Computed values

| Formula | Symmetry | System | Theory | Result | observed |
|---|---|---|---|---|---|
| rhombohedral W₂Pd₄CdAu | R-3m | 1:1 superlattice | PET-OMAD-S (machine-learned potential) | VRH shear modulus G 48.86 GPa; modulus of elasticity (Hill average) 135.1 GPa; elastic stiffness coefficient c11 271.0 GPa; elastic stiffness coefficient c12 191.4 GPa; elastic stiffness coefficient c13 123.2 GPa; elastic stiffness coefficient c33 306.2 GPa | - |
| tetragonal MgIr₂CoC | P4/mmm | - | PBEsol | electronic DOS in a window of about ±0.4 eV centered on the Fermi energy 0.623 states/eV per atom; spin polarization near EF -5.90 % | - |
| tetragonal TaMnO₂F₄ | P4/mmm | 1:1 superlattice | r2SCAN | electronic DOS in a window of about ±0.4 eV centered on the Fermi energy 0.116 states/eV per atom; spin polarization near EF 52.63 %; maximum local spin moment 3.658 Bohr magnetons | - |
| TaNbAsP | Cm | 1 + 1 superlattice | r2SCAN | mass density 9.467 g/cm3; nearest-neighbor distance averaged over all atoms 2.552 Å; unit cell dimension a 12.06 Å; lattice constant b 3.387 Å; unit-cell parameter c 6.793 Å; conventional unit cell angle β 106.2 deg | - |
| tetragonal NbRu₂Ti | P4/mmm | - | PET-OMat-S (machine-learned potential) | bulk elastic modulus 215 GPa | - |
| trigonal BaSrMg₂P₂H₂ | P3m1 | 2:2 superlattice | DD-RSH-CAM | calculated band gap 2.48 eV | - |
| KNbO3 | P4mm | - | r2SCAN+rVV10 | 50th-percentile optical transition energy 6.052 eV | - |
| orthorhombic ZrGeO₄ | Cmmm | - | rigid-ion Morse (force field) | Debye temperature ΘD from the average sound velocity 725.8 K | - |
| cubic GaN | - | - | PBEsol | static dielectric constant ε0 10.5 | static permittivity = 9.4 (zincblende, 300 K) |
| orthorhombic ZrTiMn₂Co₂ | Imm2 | 1:1 superlattice | PET-OMat-S (machine-learned potential) | VRH shear modulus G 53.55 GPa; modulus of elasticity (Hill average) 142.4 GPa; highest Gamma-point phonon wavenumber of the calculated cell 334.2 1/cm; Voigt-Reuss-Hill Poisson ratio ν_VRH 0.329; longitudinal sound velocity vl (polycrystalline) 5.271 km/s; transverse elastic wave velocity in the polycrystal 2.660 km/s | - |
| hexagonal BaCaSi₄ | P6/mmm | 2:2 superlattice | r2SCAN | electronic DOS in a window of about ±0.4 eV centered on the Fermi energy 0.473 states/eV per atom | - |
| orthorhombic Co₂Zn₂SnGe | Amm2 | 1:1 superlattice | WC | electronic DOS in a window of about ±0.4 eV centered on the Fermi energy 0.621 states/eV per atom | - |
| tetragonal CePt₄ | I4/mmm | - | LDA | electronic DOS in a window of about ±0.4 eV centered on the Fermi energy 1.701 states/eV per atom | - |
| trigonal Na₂TiAlTe₄ | P-3m1 | 1:1 superlattice | MACE-MPA-0 (machine-learned potential) | ΔHf -0.72 eV/atom | - |
| tetragonal Pt₂NiGa | I4/mmm | - | SevenNet-l3i5 (machine-learned potential) | cell volume per atom 14.3 Å3/atom | - |
| SrNiCuAu | Pm | 1 + 1 superlattice | PBEsol | cell volume per atom 20.3 Å3/atom | - |